The initial uptake of MoOCl4 with no inhibitor on bare Mo(110) versus α-cristobalite SiO2(101) with 4.9 OCH3 per nm² (precursor pressure at the surface 10 Pa) was studied in transition-state theory on rev-vdW-DF2//r2SCAN+rVV10 (no better than guessing on published processes) (remark: this method missed its lab check on sticking probabilities; first steps on ideal surfaces, not a film's selectivity; the limits are for a further step that takes 1 s or no time; this approach missed its lab check on selectivity; uptake on Mo(110) may be too high), where its lower limit of log10 of the uptake rate on Mo(110) over that on methoxylated cristobalite (250 °C) equals 13.2, its lower limit of log10 of the uptake rate on Mo(110) over that on methoxylated cristobalite (400 °C) equals 11.4, its lower limit of log10 of the uptake rate on Mo(110) over that on methoxylated cristobalite (550 °C) equals 10.3, its upper limit of log10 of the uptake rate on Mo(110) over that on methoxylated cristobalite (250 °C) equals 15.4, its upper limit of log10 of the uptake rate on Mo(110) over that on methoxylated cristobalite (400 °C) equals 16.1 and its upper limit of log10 of the uptake rate on Mo(110) over that on methoxylated cristobalite (550 °C) equals 16.5.